First-principles data

With DFT (PBEsol), we obtain for In2NSb (space group R3m) a density of states N(E) averaged over approximately EF ± 0.2 eV of 0.362 states/eV per atom.
With DFT (PBE), we obtain for the (10-10) surface plane of B2TaTi (space group R-3m) (3.7 Å thick) a density of states N(E) averaged over approximately EF ± 0.2 eV of 0.656 states/eV per atom.
With DFT (PBE), we obtain for the (001) surface plane of B20 manganese monosilicide (space group P2_13) (9.0 Å thick) a density of states N(E) averaged over approximately EF ± 0.2 eV of 0.543 states/eV per atom, a spin polarization P close to the Fermi level of -40.95 % and a maximum site-projected spin moment of 2.723 Bohr magnetons.
Calculations on TiNbO4 (space group Cmmm) with DFT (PBEsol) yield a density of states N(E) averaged over approximately EF ± 0.2 eV of 0.575 states/eV per atom.
Calculations on the (10-10) surface of Hf2ZrTa3N6 (space group P-62m) (9.2 Å film) with DFT (PBE) yield a density of states N(E) averaged over approximately EF ± 0.2 eV of 0.492 states/eV per atom.
Calculations on the (100) surface of PdNi (space group C2/m) (17.4 Å film) with DFT (PBE) yield a density of states N(E) averaged over approximately EF ± 0.2 eV of 1.627 states/eV per atom, a spin polarization P close to the Fermi level of -80.37 % and a maximum site-projected spin moment of 0.927 Bohr magnetons.
Calculations on the (001) surface plane of nickel (10.4 Å thick) with DFT (PBE) yield a density of states N(E) averaged over approximately EF ± 0.2 eV of 1.599 states/eV per atom, a spin polarization P close to the Fermi level of -79.26 % and a maximum site-projected spin moment of 0.751 Bohr magnetons.
Calculations on the (101) surface plane of As2BaCo2 (space group I4/mmm) (3.7 Å thick) with DFT (r2SCAN) yield a density of states N(E) averaged over approximately EF ± 0.2 eV of 0.645 states/eV per atom, a spin polarization P close to the Fermi level of -20.79 % and a maximum site-projected spin moment of 1.436 Bohr magnetons.
Calculations on Cu3Al2 (space group C2/m) with DFT (PBEsol) yield a density of states N(E) averaged over approximately EF ± 0.2 eV of 0.201 states/eV per atom.
Measurements on NiMnSb (F-43m) find an ordered moment of 3.85 μB (half-Heusler, for Mn, spin moment only, XMCD sum rules). With DFT (PBEsol), we obtain for half-Heusler NiMnSb (space group F-43m) a density of states N(E) averaged over approximately EF ± 0.2 eV of 0.242 states/eV per atom, an average Fermi velocity of 8.143 10⁵ m/s, a spin polarization P close to the Fermi level of 93.49 % and a maximum site-projected spin moment of 3.614 Bohr magnetons.
Calculations on fluorite-type titanium hydride with DFT (LDA) yield a density of states N(E) averaged over approximately EF ± 0.2 eV of 0.590 states/eV per atom and an average Fermi velocity of 1.919 10⁵ m/s.
Calculations on the (001) surface of rock-salt MnO (space group Fm-3m) (4.3 Å film) with DFT (PBEsol) (remark: not the ground state) yield a density of states N(E) averaged over approximately EF ± 0.2 eV of 0.353 states/eV per atom, a spin polarization P close to the Fermi level of -12.86 % and a maximum site-projected spin moment of 4.265 Bohr magnetons.
Calculations on a thin (11-20)-oriented layer of AlCaSi (with a thickness of about 10 Å, orientation given in the ordered crystal's own axes) with DFT (r2SCAN) yield a density of states N(E) averaged over approximately EF ± 0.2 eV of 0.410 states/eV per atom.
Calculations on a (001) film of Rh2Al9 (about 9 Å thick) with DFT (r2SCAN) yield a density of states N(E) averaged over approximately EF ± 0.2 eV of 0.366 states/eV per atom.
With DFT (PBEsol), we obtain for the (100) surface plane of MgZn (space group Pmmn) (9.3 Å thick) (remark: doubtful) a density of states N(E) averaged over approximately EF ± 0.2 eV of 0.264 states/eV per atom.
Calculations on a thin (110)-oriented layer of iron rhodium (~8 Å thick, outermost Fe replaced by Ti) with DFT (r2SCAN) yield a density of states N(E) averaged over approximately EF ± 0.2 eV of 0.818 states/eV per atom, a spin polarization P close to the Fermi level of -35.26 % and a maximum site-projected spin moment of 3.309 Bohr magnetons.